First-principles data

With PBEsol, we obtain for the orthorhombic VZr₂CN₂ (010) surface (Imm2) (t_film = 9.0 Å) a mean distance to the closest neighbouring atom of 2.116 Å, a vertical distance between the film's topmost and bottommost nuclei of 6.816 Å and a shortest interatomic distance of 1.954 Å.
With r²SCAN+D3(BJ), we obtain for a nanosheet of orthorhombic TiTe₅ (Cmcm) (2L) an electron work function of 4.45 eV.
With r²SCAN+D3(BJ), we obtain for tetragonal Y₂Ba₂Ge₂O (I4/mmm) a calculated bandgap of 0.00 eV.
With MACE-MPA-0 (machine-learned potential), we obtain for the monoclinic ordered In₀.₅Al₀.₅Se (010) surface (C2/c) (t_film = 12.1 Å) a surface energy of 0.17 J/m^2.
With PBEsol+DMFT, we obtain for the N_O defect (site 1 of 2) in tetragonal Nb₄O₅ (P4₂/nmc) (with 10% nitrogen) a highest long-lived on-site d-electron moment in the paramagnetic (PM) phase of 0.172 Bohr magnetons and a largest instantaneous d-shell moment m_inst of 1.581 Bohr magnetons.
With rev-vdW-DF2, we obtain for the layered perovskite VSr₂O₄ (001) surface (t_film = 12.6 Å) (remark: doubtful: differences from other cells or methods may come from unequal k-meshes, smearings or other settings) a highest spin magnetic moment among all atomic sites of 0.652 Bohr magnetons.
With PBEsol, we obtain for the trigonal RhTaBaO₆ (11-20) surface (P312) (t_film = 10.5 Å) a highest spin magnetic moment among all atomic sites of 0.513 Bohr magnetons.
With PBEsol+D3(BJ), we obtain for the Heᵢ⁰ defect in rhombohedral AlGa₃Zn₃ (R-3) (28-site supercell) a density of states N(E) averaged over approximately E_F ± 0.4 eV of 0.289 states/eV per atom.
Calculations on the V_Rh⁰ defect in monoclinic RhAgF₅ (C2/c) (28-site supercell) with PBEsol yield a density of states N(E) averaged over approximately E_F ± 0.4 eV of 0.697 states/eV per atom, a spin polarization ratio near the Fermi energy of -28.74 %, a total spin magnetic moment of the cell of 2.995 Bohr magnetons and a highest spin magnetic moment among all atomic sites of 0.572 Bohr magnetons.
Calculations on the trigonal Nb₃TiC₂As₂ (11-20) surface (P3m1) (t_film = 6.5 Å) with HSE06 yield a density of states N(E) averaged over approximately E_F ± 0.2 eV of 0.333 states/eV per atom.
Calculations on La3Ni4Si2 (C2/m) with r2SCAN yield a density of states N(E) averaged over approximately E_F ± 0.2 eV of 0.747 states/eV per atom.
Calculations on double perovskite WNiCa₂O₆ with HLE16 yield a net magnetic moment μ of 0.20 Bohr magnetons per atom.
With PBEsol, we obtain for Te substituting for P (4-fold site) in LaRh2P2 (Fmmm) (1 in 12) a substitution energy of 2.10 eV.
Calculations on the Zr_Ti defect (next to 12 Mn and 4 Ti) in trigonal GaMn₈Ti₃ (P3m1) (1 of 9 replaced) with HSE06 (remark: doubtful: the cells may differ in a second way, such as a distortion that only some of them made, so their differences needn't come from the stated change) yield a substitution energy of 0.02 eV.
With PBEsol, we obtain for the Hᵢ⁰ defect in orthorhombic CoCaOS (Cmc2₁) (32-site supercell) (remark: doubtful: the moment doesn't fit the electron count, so bands are partly filled on this k-mesh) a total spin magnetic moment of the cell of 0.798 Bohr magnetons and a highest spin magnetic moment among all atomic sites of 1.801 Bohr magnetons.
Calculations on the orthorhombic MoWC (100) surface (Pca2₁) (t_film = 12.1 Å) with PBEsol yield an electron work function of 4.31 eV.